According to MACE-MPA-0 (machine-learned potential), VHI (P6$_{3}$/mmc, #194) has an average volume per atom of 23.6 A^3/atom.